Calculations on a neutral tin antisite on the platinum site in monoclinic NbSnPt2S8 [C2/m] (calculated in a cell of 24 atoms) with DFT-HSE06 (remark: doubtful: the cells may differ in a second way, such as a distortion that only some of them made, so their differences needn't come from the stated change) yield a DOS near EF (about ±0.4 eV) of 0.160 states/eV per atom.